Compound & Space group & System & Theory & Remark & Result \\
\hline
monoclinic NbCs2Br2I4 (110) & C2/m & 6.8 Å film & DFT-PBEsol & - & average DOS within approximately ±0.2 eV of the Fermi level 1.214 states/eV per atom \\
Ta5NbW6 & Immm & (001) surface, 13.6 Å film & DFT-r2SCAN & - & average DOS within approximately ±0.2 eV of the Fermi level 0.790 states/eV per atom \\
ScTe & P4/nmm & - & BEEF-vdW & doubtful: it includes the strain energy of another functional's geometry & formation energy per atom -1.08 eV/atom \\
monoclinic Zn6S5Se & C2 & neutral Se-on-S antisite (site 1 of 3), 36-atom cell & DFT-HSE06 & - & mean outward NN displacement Δr around the defect 0.087 Å; largest displacement of a host atom 0.088 Å \\
NbPd14Al & P4/mmm & - & DFT-r2SCAN & - & a 5.539 Å; length of lattice vector c 7.786 Å \\
monoclinic Ni5Pd3Ge4 & Pm & Cu incorporated on the Pd sublattice (site 1 of 3), 1 in 6 & PET-MAD-S 1.6 (machine-learned potential) & - & substitution energy E_sub 0.92 eV \\
trigonal MnTe2 & P-3m1 & Ga incorporated on the Mn sublattice, 1 in 9 & rVV10 & - & substitution energy E_sub 0.34 eV \\
tetragonal WV8 (101) & I4/mmm & 11.3 Å film & DFT-HSE06 & - & electron work function 3.80 eV \\
In2SeS & Pmn21 & - & DFT-PBEsol & doubtful: it relaxed to a cell whose proportions differ from the given one's by over 8% & min. optical phonon freq. at Γ (imag. as negative) 37.93 cm-1 \\
beta-InSe & - & Ru incorporated on the In sublattice, 1 in 16 & r²SCAN+D3(BJ) & - & a 4.011 Å; length of lattice vector c 16.84 Å; average distance from the dopant site to its 4 nearest neighbors 2.453 Å; lattice volume change on a per-atom basis -1.615 % \\
Sr2AlNbO6 & Fm-3m & Ir substituting for Al, 1 in 4 & DFT-r2SCAN & - & a 7.835 Å; average distance from the dopant site to its 6 nearest neighbors 1.993 Å; lattice volume change on a per-atom basis 1.832 % \\
monoclinic NbTaAsP & Pc & neutral Nb-on-Ta antisite (site 2 of 2), 32-atom cell, from the pure elements & DFT-PBEsol & - & defect formation energy -0.23 eV \\